BiFe$_{2}$NaO$_{6}$ in R3
functional: SOGGA
remark: doubtful: the moment doesn't fit the electron count, so bands are partly filled on this k-mesh
largest local magnetic moment (spin contribution): 3.070 μ_B

CdSiSb$_{2}$, (110) slab, about 9 Å thick (on the ordered crystal's own axes)
functional: HISS
calculated E$_{gap}$: 0.84 eV